Simulation summary

r2SCAN+rVV10 run on rock salt cadmium(II) sulfide (Fm-3m, no. 225) finished: ΔH_f = -0.75 eV/atom; vs experimental value: CdS (ZnS type): formation enthalpy = -162 kJ/mol
r2SCAN+rVV10 run on CsAu (Fm-3m), (110) surface finished: surface energy per unit area = 0.24 J/m²
DFT (r2SCAN) run on Ta3Ge (I-4, no. 82) finished: ΔH_f = -0.31 eV/atom
DFT (r2SCAN) run on NiAl6TiO12(011) slab (P-1, no. 2) finished: surface energy per unit area = 1.76 J/m²